DFT results

* Ge1 S1 Se3 Sn1 in P21/m, #11, atomically thin sheet, 2 layers: HSE06+D3 mean nearest-neighbour distance 2.526 Å, z_max − z_min of the atomic positions 9.606 Å, average interlayer spacing 6.342 Å
* YNi2In in P63/mmc, (10-10) surface, 11.3 Å film: r²SCAN mean nearest-neighbour distance 2.568 Å, slab thickness d between the centres of the outermost atoms 9.561 Å, shortest nearest-neighbor distance 2.356 Å
* Y2Hf2N3 in C2/m, (010) surface, 6.7 Å film: r²SCAN mean nearest-neighbour distance 2.149 Å, slab thickness d between the centres of the outermost atoms 5.226 Å, shortest nearest-neighbor distance 2.022 Å
* TiWNi2Si2 in P21/m, (100) surface, 12.1 Å film: r²SCAN mean nearest-neighbour distance 2.340 Å, slab thickness d between the centres of the outermost atoms 11.30 Å, shortest nearest-neighbor distance 2.191 Å